Q: What does DFT-r2SCAN give for La3Pt4Ga2 (space group C2/m)?
A: The volume per atom is 22.2 Å^3/atom.

Task: estimate the DFT-r2SCAN result for orthorhombic H$_4$K$_2$NaRb (space group Cmcm, no. 63).
Answer: effective electron mass in the a direction 0.56 m₀, electron effective mass m$_{e}$* along the c direction 0.68 m₀ and electron effective mass along [010] 1.2 m₀

Q: What does DFT-r2SCAN give for TiMnC (space group P-62m)?
A: The mean ε2 over 800–2500 nm (interband only, no Drude term) is 23.

Q: What does DFT-r2SCAN give for CaFeIrC$_{2}$ (space group Cm)?
A: The ⟨q$_{Bader}$⟩(Ca) is 1.44 e, the ⟨q$_{Bader}$⟩(Fe) is 0.61 e, the ⟨q$_{Bader}$⟩(Ir) is -0.02 e and the ⟨q$_{Bader}$⟩(C) is -1.02 e.

Q: What does DFT-r2SCAN give for LaMg$_{2}$Ag$_{2}$In$_{2}$ (space group R$\bar{3}$m)?
A: The position of the reflectivity dip is 720 nm and the reflectance R(λ$_{dip}$) is 47 %.

Task: estimate the DFT-r2SCAN result for RhGeF$_{6}$ (space group P$\bar{1}$).
Answer: per-atom electron population of the occupied F(2p) states 5.6 and fluorine 2p band centre (filled states only, valence band top at zero) -5.17 eV

Task: estimate the r2SCAN+rVV10 result for K$_{3}$Ac$_{3}$HfS$_{8}$ (space group R$\bar{3}$m).
Answer: electric field gradient (EFG) V$_{zz}$ at potassium nuclei -1.37 ×10²¹ V/m², η of the EFG at K 0.58, magnitude of the K quadrupole coupling constant 1.99 MHz, frequency of the uppermost K NQR line 1.05 MHz, electric field gradient (EFG) V$_{zz}$ at actinium nuclei 24.4 ×10²¹ V/m² and η of the EFG at Ac 0.30

Task: estimate the r2SCAN+rVV10 result for C6H7ClIN (space group Pca21).
Answer: per-atom electron population of the occupied C(2p) states 2.9, carbon 2p band centre (filled states only, valence band top at zero) -4.70 eV, per-atom electron population of the occupied H(1s) states 0.6, hydrogen 1s band centre (filled states only, valence band top at zero) -6.33 eV, per-atom electron population of the occupied N(2p) states 3.9 and nitrogen 2p band centre (filled states only, valence band top at zero) -7.71 eV

Task: estimate the DFT-r2SCAN result for ZrTiTe (space group Pnma).
Answer: optical absorption per unit volume of a small spherical particle in water between 400 and 700 nm 15 μm²/μm³ and optical absorption per unit volume of a small spherical particle in water between 700 and 1350 nm 5.0 μm²/μm³

Q: What does DFT-r2SCAN give for LaPt4Ga (space group P-6m2)?
A: The nearest-neighbour bond length d(Pt–Ga) is 2.63 Å, the Pt–Pt nearest-neighbor distance is 2.65 Å and the nearest-neighbour bond length d(La–Ga) is 3.20 Å.

Q: What does DFT-r2SCAN give for Ca$_{2}$Au$_{3}$Ga$_{4}$ (space group Cmce)?
A: The ⟨q$_{Bader}$⟩(Ca) is 1.39 e, the ⟨q$_{Bader}$⟩(Au) is -1.05 e and the ⟨q$_{Bader}$⟩(Ga) is 0.10 e.

Task: estimate the DFT-r2SCAN result for Zr$_{3}$Ir$_{2}$Si$_{3}$ (space group Cmcm).
Answer: DOS at E$_{F}$ with SOC 0.58 per eV per atom and cohesive energy with SOC 6.54 eV/atom

Task: estimate the r2SCAN+rVV10 result for Na$_{2}$Sc$_{2}$NpSe$_{6}$ (space group C2/m).
Answer: theoretical minimum direct band gap 1.44 eV

Task: estimate the DFT-r2SCAN result for CoTi$_{3}$Te$_{6}$ (space group R$\bar{3}$).
Answer: DOS at E$_{F}$ with SOC 0.51 per eV per atom

Task: estimate the DFT-r2SCAN result for Sc$_{2}$RuGe$_{2}$ (space group C2/m).
Answer: theoretical band gap E$_{g}$ 0.00 eV

Q: What does DFT-r2SCAN give for Sc$_{5}$TaRh$_{6}$ (space group Cmmm)?
A: The single-crystal elastic constant C44 is 59.4 GPa, the single-crystal elastic constant C55 is 59.6 GPa and the single-crystal elastic constant C66 is 11.8 GPa.

Q: What does r2SCAN+rVV10 give for K$_{2}$Zn$_{2}$AsP (space group P$\bar{6}$m2)?
A: The per-atom electron population of the occupied K(3p) states is 6.0, the potassium 3p band centre (filled states only, valence band top at zero) is -14.57 eV, the per-atom electron population of the occupied Zn(3d) states is 10, the zinc 3d band centre (filled states only, valence band top at zero) is -7.25 eV, the per-atom electron population of the occupied As(4s) states is 1.8 and the arsenic 4s band centre (filled states only, valence band top at zero) is -10.63 eV.

Task: estimate the DFT-r2SCAN result for Co$_{3}$B (space group Pnma).
Answer: CIELAB lightness L* 82, CIELAB a* (+ red, − green) 2, yellowness (b*) 2 and chroma in the CIE L*a*b* colour space 3

Task: estimate the r2SCAN+rVV10 result for ordered Cd$_{0.5}$Zn$_{0.5}$Se (space group P$\bar{4}$m2).
Answer: electric field gradient (EFG) V$_{zz}$ at selenium nuclei -3.81 ×10²¹ V/m² and η of the EFG at Se 0.45

Task: estimate the DFT-r2SCAN result for K$_{3}$Al$_{2}$(PO$_{4}$)$_{3}$ (space group Pna2$_{1}$).
Answer: formation enthalpy -2.72 eV/atom

In experiments on TaCr2 (Fd-3m), the formation enthalpy is -27 kJ/mol (cubic, 298 K).
Task: estimate the DFT-r2SCAN result for TaCr$_{2}$ (space group Fd$\bar{3}$m).
Answer: formation enthalpy 0.06 eV/atom

Q: What does r2SCAN+rVV10 give for C$_{10}$H$_{10}$Cl$_{2}$N$_{2}$O$_{2}$ (space group P2$_{1}$)?
A: The volume per atom is 10.6 Å^3/atom.

Q: What does DFT-r2SCAN give for SrCoZn$_{2}$Ga (space group P4/mmm)?
A: The per-atom electron population of the occupied Co(3d) states is 8.1, the E$_{F}$-referenced center of mass of the occupied Co 3d partial DOS is -2.15 eV, the per-atom electron population of the occupied Zn(3d) states is 10, the E$_{F}$-referenced center of mass of the occupied Zn 3d partial DOS is -7.38 eV, the per-atom electron population of the occupied Ga(4s) states is 1.5 and the E$_{F}$-referenced center of mass of the occupied Ga 4s partial DOS is -6.46 eV.

Task: estimate the DFT-r2SCAN result for Nd$_{2}$AuP$_{3}$ (space group Pnma).
Answer: plasma frequency 1.37 eV, √⟨v_F²⟩ 4.36 ×10⁵ m/s, resistivity–mean free path product (ρλ) 118 ×10⁻¹⁶ Ω m², lowest Drude plasma frequency 0.87 eV, highest plasma frequency ω$_{p}$ in any direction 1.93 eV and resistivity × MFP along the best axis 66.0 ×10⁻¹⁶ Ω m²